Q: What does GFN1-xTB (tight binding) give for SiGe3 (P3m1, #156) (+0.75% biaxial strain in the (0001) plane)?
A: The strain energy per atom is 1.243 meV/atom and the mean in-plane stress (negative in compression) is 1.114 GPa.

Task: estimate the PET-MAD-S 1.6 (machine-learned potential) result for TlKBr2 (P-3m1, #164).
Answer: K_0 16 GPa

Q: What does GGA-PBE give for SnGeSi2O8 (Cmm2, #35)?
A: The cell volume per atom is 9.6 A^3/atom.

Task: estimate the LDA result for SnO2 (P63/mmc) (remark: doubtful).
Answer: harmonic mean of the directional hole effective masses 3.334 m0